{"compound": "(100)-oriented VNbSe4 surface", "space_group": "Cmmm, orthorhombic", "system": "4.3 Å thin film", "method": "DFT (LDA)", "remark": "doubtful: it includes the strain energy of another functional's geometry", "surface energy γ [J/m2]": 0.86}
{"compound": "(11-20)-oriented ZrWC2 surface", "space_group": "P-6m2, hexagonal", "system": "4.6 Å thin film", "method": "DFT (r2SCAN)", "remark": "doubtful: it includes the strain energy of another functional's geometry", "surface energy γ [J/m2]": 2.65}
{"compound": "(110)-oriented PdNiSi2 surface", "space_group": "Pmm2, orthorhombic", "system": "9.1 Å thin film", "method": "DFT (LDA)", "remark": "doubtful: it includes the strain energy of another functional's geometry", "surface energy γ [J/m2]": 1.11}
{"compound": "(110)-oriented cubic InN surface", "system": "10.6 Å thin film", "method": "PET-OMAD-S+D3(BJ) (machine-learned potential)", "surface energy γ [J/m2]": 1.82}
{"compound": "(001)-oriented NbW2 surface", "space_group": "I4/mmm, tetragonal", "system": "19.4 Å thin film", "method": "DFT-PBE", "surface energy γ [J/m2]": 4.33}
{"compound": "(010)-oriented TiGeO4 surface", "space_group": "Cmmm, orthorhombic", "system": "9.6 Å thin film", "method": "r²SCAN+rVV10", "remark": "doubtful: it includes the strain energy of another functional's geometry", "surface energy γ [J/m2]": 1.54}
{"compound": "(11-20)-oriented ordered Sc0.5Ga0.25Al0.25N surface", "space_group": "P3m1, trigonal", "system": "6.6 Å thin film", "method": "DFT-PBE", "remark": "doubtful: it includes the strain energy of another functional's geometry", "surface energy γ [J/m2]": 1.50}
{"compound": "(11-20)-oriented PbCdSSe surface", "space_group": "R3m, rhombohedral", "system": "4.1 Å thin film", "method": "DFT-PBE", "surface energy γ [J/m2]": 0.14}
{"compound": "(001)-oriented orthorhombic PtSi surface", "system": "11.8 Å thin film", "method": "PET-OMAD-S (machine-learned potential)", "surface energy γ [J/m2]": 1.69}
{"compound": "(0001)-oriented corundum-type In2O3 surface", "system": "9.8 Å thin film", "method": "DFT-PBEsol", "remark": "doubtful: it includes the strain energy of another functional's geometry", "surface energy γ [J/m2]": 1.10}
{"compound": "(100)-oriented Mo2Re surface", "space_group": "Fmmm, orthorhombic", "system": "4.7 Å thin film", "method": "DFT (LDA)", "remark": "doubtful: it includes the strain energy of another functional's geometry", "surface energy γ [J/m2]": 3.86}
{"compound": "(11-20)-oriented NaTaO3 surface", "space_group": "R3c, rhombohedral", "system": "11.0 Å thin film", "method": "rev-vdW-DF2", "remark": "doubtful: it includes the strain energy of another functional's geometry", "surface energy γ [J/m2]": 1.30}
{"compound": "(111)-oriented bcc Fe surface", "system": "4.0 Å thin film", "method": "DFT-PBE", "remark": "doubtful: it includes the strain energy of another functional's geometry", "surface energy γ [J/m2]": 2.89, "measured": "Fe (δ, Im-3m): mean surface energy 2.22 J/m² (high temperature, near melting point)"}
{"compound": "(001)-oriented NiCu surface", "space_group": "C2/m, monoclinic", "system": "12.6 Å thin film", "method": "r²SCAN+rVV10", "remark": "doubtful: it includes the strain energy of another functional's geometry", "surface energy γ [J/m2]": 2.41}
{"compound": "(010)-oriented ordered Hf0.5Zr0.5N surface", "space_group": "C2/m, monoclinic", "system": "8.0 Å thin film", "method": "PET-OMAD-S (machine-learned potential)", "surface energy γ [J/m2]": 2.81}
{"compound": "(010)-oriented TiNiGe2 surface", "space_group": "Pmn21, orthorhombic", "system": "11.5 Å thin film", "method": "DFT (r2SCAN)", "surface energy γ [J/m2]": 1.17}
{"compound": "(11-20)-oriented Al2O3 surface", "space_group": "R3m, rhombohedral", "system": "9.1 Å thin film", "method": "DFT-PBE", "surface energy γ [J/m2]": 1.39, "measured": "Al2O3 (phase not stated): mean surface energy 0.905 J/m² (polycrystal)"}
{"compound": "(001)-oriented pyrite-type PtP2 surface", "system": "5.7 Å thin film", "method": "DFT (r2SCAN)", "surface energy γ [J/m2]": 1.34}
{"compound": "(11-20)-oriented Si2CGe surface", "space_group": "R3m, rhombohedral", "system": "10.0 Å thin film", "method": "PET-OMAD-S (machine-learned potential)", "remark": "doubtful: the cell, or its vacuum, may be too small for this result", "surface energy γ [J/m2]": 0.57}
{"compound": "(001)-oriented B1 AlN surface", "system": "8.1 Å thin film", "method": "DFT-PBEsol", "surface energy γ [J/m2]": 1.55}
{"compound": "(100)-oriented ordered Ga0.4Al0.6P0.2As0.8 surface", "space_group": "I-4m2, tetragonal", "system": "4.0 Å thin film", "method": "PET-MAD-S 1.6 (machine-learned potential)", "surface energy γ [J/m2]": 0.66}
{"compound": "CdZnSe2", "space_group": "P3m1", "system": "(11-20) surface, 8.3 Å film", "method": "DFT (LDA)", "surface energy γ [J/m2]": 0.38}
{"compound": "(110)-oriented NiCuAl2 surface", "space_group": "P4/mmm, tetragonal", "system": "10.4 Å thin film", "method": "revPBE", "remark": "doubtful: it includes the strain energy of another functional's geometry", "surface energy γ [J/m2]": 1.14}
{"compound": "(110)-oriented rock-salt MgO surface", "system": "10.4 Å thin film", "method": "DFT-PBEsol", "surface energy γ [J/m2]": 2.33, "measured": "MgO (Fm-3m): mean surface energy 1 J/m² (298 K)"}
{"compound": "(11-20)-oriented ZrTi2NbN4 surface", "space_group": "R3m, rhombohedral", "system": "6.1 Å thin film", "method": "DFT-PBEsol", "surface energy γ [J/m2]": 2.76}
{"compound": "(110)-oriented Ti3MoCo2 surface", "space_group": "Fmm2, orthorhombic", "system": "8.6 Å thin film", "method": "DFT (LDA)", "remark": "doubtful: it includes the strain energy of another functional's geometry", "surface energy γ [J/m2]": 2.74}
{"compound": "Cd3ZnSe4", "space_group": "Cm", "system": "(010) surface, 8.4 Å film", "method": "PET-OMAD-S+D3(BJ) (machine-learned potential)", "surface energy γ [J/m2]": 0.52}
{"compound": "(110)-oriented YPbPSe surface", "space_group": "P4/mmm, tetragonal", "system": "8.9 Å thin film", "method": "DFT-PBE", "surface energy γ [J/m2]": 0.38}
{"compound": "(001)-oriented PdSi surface", "space_group": "P213, cubic", "system": "9.8 Å thin film", "method": "DFT-PBEsol", "remark": "doubtful: it includes the strain energy of another functional's geometry", "surface energy γ [J/m2]": 0.84}
{"compound": "CuPt-ordered InGaP2", "space_group": "R3m", "system": "(11-20) surface, 8.0 Å film", "method": "DFT (r2SCAN)", "remark": "doubtful: it includes the strain energy of another functional's geometry", "surface energy γ [J/m2]": 0.73}
{"compound": "(11-20)-oriented CoAg surface", "space_group": "P-6m2, hexagonal", "system": "6.7 Å thin film", "method": "PET-OMat-S (machine-learned potential)", "surface energy γ [J/m2]": 0.95}
{"compound": "(100)-oriented LaMnAs surface", "space_group": "P4/nmm, tetragonal", "system": "4.0 Å thin film", "method": "DFT-PBEsol", "surface energy γ [J/m2]": 1.18}